Relaxed structures from a DFT study of Si on Al's site at the As core of the 90° Shockley partial in AlAs (F-43m)

They can include metastable forms and reference structures, such as a clean host or a free molecule. Learned potentials proposed many of the starting structures, and made any amorphous part.

The host after the guest has left (288 Al and 288 As atoms), relaxed in r2SCAN:
576
Lattice="19.6482 -19.728 0.0167 22.0094 19.728 -0.0284 0 0 16.0645" pbc="T T T"
As 24.894 -10.249 0.007
Al 27.205 -9.457 0.007
As 20.345 -6.993 0.012
As 27.227 -7.004 0.029
Al 22.665 -6.16 0.018
As 15.861 -3.697 -0.001
As 22.796 -3.699 0.027
Al 18.223 -2.876 0.012
Al 25.113 -2.857 0.033
As 3.426 -0.411 0.043
As 18.59 -0.434 0.009
As 25.418 -0.402 0.036
Al 7.929 0.406 0.025
Al 20.907 0.418 0.008
Al 27.728 0.456 0.035
As 21.193 2.87 0.017
As 28.151 2.892 0.05
As 14.401 3.009 -0.009
Al 16.688 3.742 0.012
Al 23.515 3.717 0.026
As 30.617 6.146 0.04
As 16.757 6.183 0.016
As 23.632 6.176 0.013
Al 12.156 6.974 -0.012
Al 19.052 6.988 0.011
Al 25.956 7.007 0.02
As 12.152 9.414 0.001
As 19.073 9.44 0.004
As 25.997 9.468 -0.004
Al 14.463 10.179 0.038
Al 21.37 10.279 -0.009
Al 28.324 10.295 0
Al 16.726 13.454 -0.019
Al 29.536 -6.239 0.051
As 29.596 -3.78 0.086
Al 30.532 3.675 0.113
As 14.445 12.619 0.085
Al 31.901 -3.076 0.232
Al 13.985 0.607 0.258
As 32.287 -0.652 0.668
Al 11.653 0.602 1.362
As 34.65 -0.616 1.628
Al 39.237 0.42 1.847
As 16.945 -16.851 1.944
Al 12.2 -6.06 1.941
As 12.268 -3.575 1.852
Al 35.117 -3.042 1.949
As 10.964 2.928 1.92
As 20.031 16.012 1.928
Al 22.317 16.857 1.935
As 21.929 19.307 1.91
Al 19.268 -16.02 1.973
As 19.158 -13.563 1.99
As 26.059 -13.523 1.988
Al 14.462 -12.77 1.99
Al 21.474 -12.74 2.001
As 14.471 -10.286 1.994
As 21.447 -10.28 2.009
As 28.334 -10.278 2.009
Al 16.81 -9.454 2.006
Al 30.652 -9.536 2.025
Al 9.83 -9.396 2.014
Al 23.754 -9.449 2.018
As 30.645 -7.102 2.042
As 16.86 -6.984 2.018
As 23.789 -6.992 2.027
As 9.847 -6.903 2.005
Al 19.2 -6.166 2.022
Al 26.098 -6.184 2.033
As 5.033 -3.661 1.998
As 19.336 -3.704 2.036
As 26.189 -3.722 2.042
Al 21.674 -2.865 2.037
Al 7.361 -2.785 2.04
Al 14.714 -2.821 1.991
As 28.75 -0.46 2.033
As 21.978 -0.412 2.046
Al 4.638 0.428 2.025
Al 24.3 0.446 2.039
As 4.22 2.874 1.976
As 17.77 2.857 2.023
As 24.663 2.892 2.044
Al 34.144 3.572 1.969
Al 20.07 3.693 2.033
Al 6.484 3.758 1.952
Al 13.231 3.787 1.978
As 34.13 6.072 1.969
As 13.292 6.223 2.015
As 20.182 6.152 2.021
As 27.122 6.182 2.036
Al 8.71 7.01 1.962
Al 15.606 6.964 2.025
Al 22.486 6.998 2.023
As 15.62 9.405 2.04
As 22.525 9.461 2.003
As 29.51 9.469 2.012
Al 17.912 10.234 2.011
Al 24.839 10.299 2.004
As 17.877 12.689 1.996
As 24.814 12.762 1.979
Al 20.158 13.549 1.971
Al 27.134 13.604 1.984
Al 32.939 -6.336 2.122
Al 28.488 -2.924 2.069
As 15.28 -0.425 2.074
Al 17.559 0.397 2.054
As 31.715 2.766 2.126
Al 27.015 3.72 2.068
Al 29.467 6.989 2.055
As 7.018 -0.338 2.163
As 32.889 -3.9 2.261
Al 31 0.392 2.468
As 11.801 -0.389 3.679
As 38.099 -0.426 3.832
Al 35.722 0.415 3.763
Al 11.21 -2.76 3.922
Al 1.093 0.424 3.929
As 35.431 2.855 3.941
Al 37.777 3.696 3.928
Al 9.861 3.784 3.948
As 23.497 16.025 3.945
Al 18.876 16.849 3.925
As 20.426 -16.85 3.978
Al 22.732 -16.023 4
As 15.668 -13.57 3.989
As 22.621 -13.567 4.008
Al 17.998 -12.742 4
Al 24.922 -12.742 4.012
As 10.992 -10.273 4.014
As 17.979 -10.28 4.009
As 24.883 -10.29 4.022
Al 20.303 -9.457 4.018
Al 27.187 -9.495 4.022
Al 13.318 -9.401 3.997
As 27.187 -7.055 4.039
As 20.349 -6.996 4.027
As 13.344 -6.911 3.983
Al 29.501 -6.341 4.048
Al 22.665 -6.162 4.035
Al 15.707 -6.126 4.026
Al 8.69 -6 4.016
As 29.486 -3.919 4.05
As 36.279 -3.772 3.974
As 15.814 -3.66 4.044
As 22.794 -3.703 4.044
As 8.719 -3.485 4.021
Al 3.792 -2.863 3.99
Al 18.2 -2.86 4.046
As 3.421 -0.413 3.976
Al 14.099 0.386 4.049
Al 27.685 0.425 4.015
As 14.321 2.859 3.974
As 21.204 2.871 4.046
As 7.558 3.018 3.987
Al 16.622 3.669 4.021
As 16.725 6.127 4.03
As 9.853 6.23 3.965
As 23.645 6.182 4.034
Al 12.152 7.008 4.019
Al 19.026 6.957 4.024
Al 25.969 7.02 4.04
Al 32.983 6.963 3.991
As 12.149 9.445 4.033
As 19.061 9.414 4.011
As 26.021 9.49 4.013
Al 14.468 10.185 4.048
Al 21.357 10.268 4.006
Al 28.353 10.337 4.013
As 21.32 12.73 3.978
As 28.363 12.822 3.989
Al 16.723 13.493 3.999
Al 23.623 13.567 3.978
Al 25.108 -2.874 4.052
As 18.579 -0.418 4.115
As 25.388 -0.416 4.052
Al 20.915 0.417 4.092
As 28.198 2.852 4.074
Al 30.608 3.631 4.139
Al 23.525 3.719 4.054
As 30.641 6.115 4.07
As 14.458 12.621 4.083
Al 31.702 -3.055 4.258
Al 8.045 0.619 4.255
As 31.182 -0.636 4.784
Al 10.365 0.605 5.376
As 34.831 -0.487 5.807
As 28.914 -0.601 5.878
Al 39.306 0.425 5.851
As 10.972 2.938 5.937
As 20.047 16.013 5.933
As 22.005 19.319 5.917
As 16.947 -16.852 5.966
Al 19.271 -16.023 5.989
As 19.161 -13.564 6.009
As 26.057 -13.52 6.035
Al 14.513 -12.718 6.002
Al 21.477 -12.742 6.019
As 21.447 -10.282 6.028
As 28.338 -10.273 6.032
As 14.496 -10.249 6.001
Al 23.754 -9.454 6.03
Al 9.831 -9.396 6.023
Al 16.833 -9.437 6.018
As 16.881 -6.976 6.021
As 23.785 -6.999 6.044
As 9.846 -6.904 6.021
Al 19.219 -6.159 6.037
Al 12.197 -6.059 6.012
As 5.007 -3.688 5.992
As 19.364 -3.702 6.044
As 12.257 -3.572 6.019
Al 35.139 -2.955 5.973
Al 7.324 -2.801 6.008
Al 4.465 0.419 6.026
As 4.206 2.88 6
As 17.742 2.855 6.039
Al 13.261 3.722 5.99
Al 20.054 3.686 6.044
Al 34.272 3.702 6.002
Al 6.481 3.758 6.019
As 20.172 6.148 6.033
As 13.285 6.176 6.015
As 27.133 6.174 6.047
As 34.196 6.166 5.994
Al 8.712 7.008 5.986
Al 15.594 6.95 6.036
Al 22.478 6.994 6.034
As 15.617 9.395 6.048
As 22.519 9.456 6.015
As 29.511 9.473 6.023
Al 17.912 10.222 6.014
Al 24.833 10.291 6.014
As 17.889 12.673 5.987
As 24.802 12.752 5.988
Al 20.166 13.549 5.981
Al 27.121 13.586 5.988
Al 22.332 16.861 5.95
Al 30.648 -9.504 6.059
As 30.645 -7.062 6.076
Al 32.953 -6.32 6.098
Al 26.095 -6.206 6.052
As 26.175 -3.753 6.066
Al 28.482 -3.024 6.054
Al 21.705 -2.863 6.064
Al 14.675 -2.798 6.07
As 6.742 -0.403 6.081
As 22.073 -0.416 6.084
Al 17.385 0.408 6.105
Al 24.4 0.44 6.1
As 31.944 2.841 6.15
As 24.685 2.892 6.064
Al 27.037 3.708 6.067
Al 29.474 6.993 6.058
As 32.93 -3.879 6.164
As 14.998 -0.353 6.2
Al 32.635 0.466 6.392
As 10.216 -0.402 7.676
Al 36.006 0.405 7.752
As 36.317 -3.828 7.939
Al 10.84 -2.782 7.928
As 38.296 -0.438 7.893
Al 18.908 16.823 7.947
As 20.422 -16.849 8.004
Al 22.725 -16.018 8.021
As 15.681 -13.554 8.012
As 22.629 -13.556 8.029
Al 18.009 -12.729 8.022
Al 24.92 -12.693 8.03
As 10.994 -10.257 8.034
As 17.987 -10.265 8.03
As 24.902 -10.242 8.04
Al 13.332 -9.421 8.015
Al 20.312 -9.443 8.039
Al 27.213 -9.445 8.04
As 20.363 -6.98 8.05
As 13.377 -6.949 7.999
Al 8.614 -6.117 8.031
Al 15.731 -6.145 8.032
As 8.518 -3.662 8.032
As 15.869 -3.69 8.036
Al 3.816 -2.854 8.011
As 25.664 -0.41 8.045
Al 1.102 0.424 7.995
As 35.474 2.829 7.986
As 7.619 2.884 8.001
As 14.397 3.009 8.024
Al 16.682 3.746 8.046
Al 37.797 3.711 7.968
Al 9.876 3.769 7.951
As 9.847 6.214 7.99
As 16.753 6.186 8.048
As 23.634 6.177 8.045
Al 12.154 6.984 8.024
Al 19.049 6.99 8.039
Al 25.96 7.002 8.047
Al 32.994 6.983 8.009
As 12.15 9.428 8.043
As 19.073 9.44 8.025
As 25.998 9.465 8.026
Al 21.368 10.283 8.02
Al 28.325 10.296 8.026
As 21.33 12.742 7.994
As 28.299 12.759 8.004
Al 16.739 13.453 7.99
Al 23.634 13.576 7.995
As 23.515 16.034 7.966
As 27.244 -6.987 8.061
Al 29.553 -6.202 8.084
Al 22.685 -6.15 8.059
As 22.839 -3.685 8.073
As 29.627 -3.729 8.097
Al 18.234 -2.87 8.056
Al 25.171 -2.852 8.088
As 3.436 -0.408 8.071
As 18.609 -0.429 8.056
Al 7.921 0.407 8.056
Al 20.934 0.419 8.068
Al 28.077 0.418 8.087
As 21.198 2.873 8.054
As 28.264 2.868 8.054
Al 30.651 3.645 8.126
Al 23.522 3.717 8.06
As 30.658 6.128 8.06
Al 14.465 10.186 8.054
As 14.453 12.627 8.078
Al 31.955 -3.038 8.226
Al 13.976 0.608 8.291
As 32.575 -0.628 8.634
Al 11.645 0.603 9.393
As 34.868 -0.67 9.62
As 12.265 -3.573 9.884
Al 39.342 0.437 9.925
As 16.965 -16.843 10.001
Al 19.283 -16.01 10.017
As 19.171 -13.552 10.03
As 26.062 -13.515 10.023
Al 14.485 -12.749 10.023
Al 21.486 -12.727 10.037
As 14.485 -10.269 10.029
As 21.464 -10.267 10.044
As 28.338 -10.262 10.046
Al 9.831 -9.391 10.047
Al 16.823 -9.441 10.04
As 9.846 -6.899 10.038
Al 12.199 -6.056 9.974
As 5.03 -3.66 10.031
Al 35.208 -3.101 9.965
Al 14.712 -2.818 10.023
As 4.219 2.878 10.01
As 10.961 2.93 9.952
Al 34.211 3.611 10.01
Al 6.484 3.763 9.986
Al 13.228 3.789 10.01
As 34.16 6.102 10.006
As 13.291 6.225 10.046
As 27.137 6.167 10.048
Al 8.711 7.021 9.997
As 22.522 9.466 10.033
As 29.513 9.47 10.033
Al 17.916 10.223 10.033
Al 24.837 10.301 10.031
As 17.888 12.671 10.006
As 24.81 12.765 10.011
Al 20.167 13.539 10.003
Al 27.132 13.605 10.015
As 20.053 15.999 9.964
Al 22.335 16.852 9.973
As 22.002 19.307 9.968
Al 30.649 -9.504 10.065
Al 23.773 -9.43 10.053
As 30.648 -7.06 10.088
As 16.874 -6.972 10.053
As 23.824 -6.97 10.064
Al 32.965 -6.36 10.125
Al 19.215 -6.154 10.058
Al 26.136 -6.149 10.073
As 19.365 -3.692 10.072
As 26.283 -3.683 10.095
Al 21.712 -2.852 10.075
Al 28.603 -2.869 10.128
Al 7.358 -2.785 10.073
As 15.274 -0.423 10.104
As 22.091 -0.404 10.069
Al 4.636 0.431 10.063
Al 17.551 0.403 10.082
Al 24.463 0.428 10.057
As 17.767 2.863 10.053
As 24.697 2.885 10.057
Al 20.067 3.702 10.061
Al 27.052 3.697 10.064
As 20.178 6.161 10.05
Al 15.603 6.97 10.055
Al 22.484 7.003 10.05
Al 29.478 6.989 10.061
As 15.617 9.412 10.063
As 32.965 -3.936 10.22
As 29.096 -0.423 10.189
As 7.016 -0.337 10.197
As 31.797 2.839 10.188
Al 31.454 0.421 10.493
As 11.797 -0.388 11.709
Al 35.79 0.386 11.725
As 38.149 -0.437 11.868
As 20.437 -16.845 12.023
Al 22.741 -16.013 12.038
As 15.665 -13.575 12.028
As 22.633 -13.554 12.044
Al 17.997 -12.741 12.036
Al 24.933 -12.721 12.047
As 10.993 -10.27 12.047
As 17.984 -10.278 12.043
Al 13.318 -9.4 12.03
As 13.345 -6.91 12.015
Al 8.688 -6 12.049
As 36.332 -3.851 11.992
Al 3.793 -2.865 12.03
Al 11.207 -2.76 11.954
As 3.434 -0.414 12.026
Al 1.112 0.428 11.997
As 35.429 2.815 11.994
As 14.321 2.86 12.004
As 7.557 3.017 12.019
Al 37.772 3.691 11.979
Al 9.86 3.784 11.98
As 9.852 6.23 11.997
Al 12.151 7.009 12.049
Al 32.981 6.967 12.022
As 19.058 9.418 12.046
As 26.021 9.488 12.036
Al 21.356 10.267 12.04
Al 28.352 10.336 12.037
As 21.319 12.728 12.018
As 28.362 12.821 12.019
Al 16.747 13.434 12.023
Al 23.623 13.564 12.015
As 23.498 16.022 11.991
Al 18.903 16.833 11.963
As 24.906 -10.262 12.057
Al 27.21 -9.45 12.059
Al 20.31 -9.449 12.051
As 20.367 -6.987 12.059
As 27.238 -6.994 12.082
Al 29.549 -6.226 12.104
Al 15.707 -6.124 12.057
Al 22.687 -6.146 12.068
As 29.62 -3.763 12.144
As 15.815 -3.658 12.072
As 22.843 -3.686 12.078
As 8.717 -3.484 12.053
Al 18.201 -2.856 12.068
Al 25.17 -2.846 12.097
As 18.59 -0.414 12.126
As 25.549 -0.397 12.101
Al 14.094 0.388 12.078
Al 20.932 0.42 12.082
As 21.209 2.875 12.063
As 28.19 2.891 12.105
Al 16.62 3.676 12.051
Al 23.533 3.717 12.062
As 16.723 6.134 12.061
As 23.647 6.182 12.053
As 30.632 6.152 12.089
Al 19.025 6.961 12.057
Al 25.972 7.017 12.051
As 12.149 9.447 12.061
Al 14.47 10.181 12.08
As 14.462 12.613 12.113
Al 27.896 0.445 12.151
Al 30.563 3.683 12.165
Al 31.935 -3.081 12.263
Al 8.043 0.618 12.29
As 32.395 -0.659 12.633
Al 10.363 0.604 13.409
As 34.728 -0.661 13.622
Al 39.272 0.418 13.91
As 16.947 -16.855 14.007
Al 19.271 -16.021 14.028
As 19.161 -13.561 14.044
Al 14.468 -12.761 14.033
As 14.476 -10.281 14.032
Al 16.816 -9.455 14.048
Al 12.196 -6.06 14.043
As 5.009 -3.693 14.03
As 12.256 -3.573 14.049
Al 35.164 -3.088 13.977
Al 7.324 -2.803 14.043
As 4.211 2.88 14.036
As 10.974 2.937 13.967
Al 34.159 3.593 14.024
Al 13.263 3.719 14.02
As 34.141 6.088 14.021
As 13.287 6.172 14.043
Al 8.711 7.006 14.016
As 22.52 9.452 14.047
Al 24.834 10.285 14.043
As 17.886 12.667 14.043
As 24.802 12.747 14.023
Al 20.162 13.545 14.024
Al 27.122 13.581 14.021
As 20.041 16.011 13.988
Al 22.327 16.86 13.995
As 21.979 19.317 13.969
As 26.058 -13.52 14.068
Al 21.479 -12.735 14.052
As 21.455 -10.273 14.06
As 28.336 -10.275 14.063
Al 30.644 -9.511 14.086
Al 9.829 -9.396 14.055
Al 23.765 -9.435 14.062
As 30.644 -7.073 14.109
As 16.872 -6.99 14.05
As 23.812 -6.974 14.077
As 9.845 -6.905 14.053
Al 19.21 -6.167 14.062
Al 26.124 -6.153 14.088
As 19.355 -3.708 14.065
As 26.257 -3.689 14.111
Al 21.694 -2.866 14.074
Al 14.673 -2.798 14.097
As 6.746 -0.405 14.122
As 22.046 -0.418 14.079
Al 4.472 0.419 14.071
Al 17.386 0.409 14.118
Al 24.362 0.445 14.074
As 17.745 2.856 14.065
As 24.666 2.897 14.082
Al 20.059 3.686 14.067
Al 27.005 3.736 14.097
Al 6.485 3.759 14.052
As 20.174 6.149 14.064
As 27.119 6.195 14.073
Al 15.594 6.952 14.071
Al 22.483 6.99 14.061
Al 29.46 7.008 14.086
As 15.614 9.398 14.088
As 29.506 9.483 14.053
Al 17.913 10.217 14.058
Al 32.96 -6.372 14.153
Al 28.57 -2.868 14.15
As 14.998 -0.353 14.224
As 28.985 -0.416 14.207
As 31.745 2.816 14.195
As 32.944 -3.951 14.262
Al 31.348 0.396 14.541
As 10.223 -0.402 15.71
Al 35.714 0.376 15.752
As 38.09 -0.439 15.876
As 20.425 -16.851 16.036
As 15.651 -13.577 16.04
Al 13.321 -9.434 16.045
As 13.371 -6.96 16.029
As 36.284 -3.823 16.02
Al 3.815 -2.856 16.046
Al 10.844 -2.782 15.96
Al 1.088 0.42 16.033
As 35.406 2.812 15.997
As 7.622 2.881 16.033
Al 37.755 3.686 15.985
Al 9.879 3.765 15.983
As 9.848 6.209 16.02
Al 32.967 6.96 16.038
As 21.328 12.74 16.034
As 28.301 12.758 16.039
Al 23.634 13.572 16.03
As 23.513 16.031 16.004
Al 18.868 16.835 15.981
Al 22.726 -16.02 16.054
As 22.626 -13.559 16.06
Al 17.986 -12.745 16.051
Al 24.916 -12.698 16.062
As 10.985 -10.274 16.063
As 17.971 -10.28 16.06
Al 20.298 -9.455 16.067
Al 15.723 -6.153 16.06
Al 8.615 -6.118 16.064
As 8.522 -3.663 16.065
